Calculated properties

## Ag3NbSeTe3 [R3m]
r2SCAN results
reciprocal of the direction-averaged inverse hole effective mass: 0.463 m_e
arithmetic mean of the Voigt and Reuss shear moduli: 11.25 GPa
Young's modulus E in the Hill approximation: 28.80 GPa
elastic stiffness coefficient c11: 35.60 GPa
elastic stiffness coefficient c12: 13.69 GPa

## C9H7P3 [#2]
LDA results
reciprocal of the direction-averaged inverse hole effective mass: 1.991 m_e

## gallium arsenate (GaAsO4) [#14]
rSCAN results
reciprocal of the direction-averaged inverse hole effective mass: 1.378 m_e

## beryllium cadmium mercury telluride BeCdHgTe3 [#156]
mTASK results
reciprocal of the direction-averaged inverse hole effective mass: 0.245 m_e

## potassium tantalate (KTaO3) [#221], +2% biaxial strain parallel to (110)
GLLB-SC results
remark: doubtful
reciprocal of the direction-averaged inverse hole effective mass: 1.731 m_e

## thallium hexachlorostannate (Tl2SnCl6) [#225], -0.75% biaxial strain parallel to (001)
LDA results
remark: doubtful
reciprocal of the direction-averaged inverse hole effective mass: 1.252 m_e

## AsSeCl [#11]
rev-vdW-DF2 results
reciprocal of the direction-averaged inverse hole effective mass: 1.478 m_e
arithmetic mean of the Voigt and Reuss shear moduli: 13.69 GPa
Young's modulus E in the Hill approximation: 34.82 GPa
median optical transition energy: 3.735 eV
νH: 0.272

## cesium silver hafnium selenide Cs2Ag2HfSe4 [#21]
r2SCAN results
reciprocal of the direction-averaged inverse hole effective mass: 0.805 m_e

## C16Co3CrNO14 [#11], external pressure of 2 GPa
rVV10 results
remark: doubtful
reciprocal of the direction-averaged inverse hole effective mass: 6.514 m_e

## C3I3N3 [#167], external pressure of 4.5 GPa
LDA results
reciprocal of the direction-averaged inverse hole effective mass: 1.261 m_e

## potassium peroxide (KO) [#64], +0.75% strain applied along the [100] axis
r2SCAN results
reciprocal of the direction-averaged inverse hole effective mass: 4.022 m_e
energy difference ΔE with respect to the unstrained lattice: 0.125 meV per atom
uniaxial tensile stress (negative in compression): 0.402 GPa

## ordered Hf0.5Zr0.5Mo2O8 [#5], external pressure of 20 GPa
GLLB-SC results
reciprocal of the direction-averaged inverse hole effective mass: 2.939 m_e

## InRhF6 [R-3]
PBEsol results
remark: doubtful
reciprocal of the direction-averaged inverse hole effective mass: 5.756 m_e

## ScCsTe2O8 [#164]
HSE06 results
remark: doubtful
reciprocal of the direction-averaged inverse hole effective mass: 3.250 m_e

## sodium scandium oxide NaScO2 [#166]
PBEsol+U results
remark: doubtful
reciprocal of the direction-averaged inverse hole effective mass: 0.897 m_e

## cesium lead mercury chloride Cs2PbHgCl6 [#225], -1.2% strain applied along the [111] axis
TASK results
reciprocal of the direction-averaged inverse hole effective mass: 0.501 m_e

## Mg3CdBeSeTe4 [#8]
r2SCAN results
reciprocal of the direction-averaged inverse hole effective mass: 0.558 m_e

## In6TeSe2S3 [#156]
r2SCAN+D3(BJ) results
reciprocal of the direction-averaged inverse hole effective mass: 0.319 m_e
median optical transition energy: 4.603 eV

## IrPTe [#31]
PBEsol results
remark: doubtful: the gap is so narrow that the bands may be inverted
reciprocal of the direction-averaged inverse hole effective mass: 0.267 m_e

## rubidium cadmium indium chloride RbCdInCl6 [#149]
AM05 results
remark: doubtful
reciprocal of the direction-averaged inverse hole effective mass: 6.144 m_e

## manganese hafnium fluoride MnHfF6 [#148]
PBEsol results
remark: doubtful
reciprocal of the direction-averaged inverse hole effective mass: 1.794 m_e

## barium thallium niobium oxide Ba2TlNbO6 [#12]
r2SCAN results
remark: doubtful
reciprocal of the direction-averaged inverse hole effective mass: 0.727 m_e

## Al3Ga3S6TeSe2 [Cm], +2% biaxial strain in the (001) plane
r2SCAN+rVV10 results
reciprocal of the direction-averaged inverse hole effective mass: 0.818 m_e

## ordered Ag2CdSn0.5Ge0.5S4 [#6], external pressure of 3 GPa
BEEF-vdW results
reciprocal of the direction-averaged inverse hole effective mass: 0.414 m_e